formula; space group; functional; E_f [eV per atom]
TiFe14Al; Cmmm; DFT-r2SCAN; -0.1
Mg4Ag3Sn; R-3m, no. 166; DFT-r2SCAN; -0.2
chalcopyrite MgSnP2; -; DFT-r2SCAN; -0.4
Lu6CoBi2; P-62m, no. 189; DFT-PBEsol; -0.5
Ge2MoO5; P21/c, no. 14; DFT-r2SCAN; -1.6
Zr2Ni3; Fdd2, no. 43; DFT-r2SCAN; -0.4
MgBeSe2; Pna21, no. 33; DFT-r2SCAN; -1.2
Sb3AsTe2; C2/c, no. 15; r2SCAN+rVV10; 0.1
Tb2NiIr; P21/m, no. 11; DFT-r2SCAN; -0.7
NaPt3Be2; P4/mmm; DFT-r2SCAN; -0.6
LiMnFeF6; P321, no. 150; r2SCAN+U; -2.9
SrLaZnRuO6; P21, no. 4; DFT-r2SCAN; -2.4